Calculations on a surface Al atom (bonded to 6 Al, and to F of the adsorbate; 0.4 Å above the adsorbate-free surface's top heavy atom; one of 2 alike) beside the adsorbed product of the step MoF6 → MoF5* + F* on clean Al(111) (at a coverage of 0.91/nm²) with r²SCAN+rVV10 (remark: the product may have lower forms) yield a minimum Al–Al bond length of 2.81 Å, a longest Al–Al bond length of 2.94 Å and a substrate–adsorbate bond distance d(Al–F) of 1.82 Å.